Formula, Functional, Remark, "Common logarithm of the rate constant of the back reaction in s⁻¹ per site, at 300 °C and unit coverages"
reaction Ir(Cp)* + O* → Ir(cyclo[CCHCHCHCH])* + OH* on Ir(111), harmonic transition-state theory on optB88-vdW//rev-vdW-DF2, "the same calculation in rev-vdW-DF2 missed its lab check on barriers; an adsorbate's ring lies on the surface, and has nearly left its metal", 6.2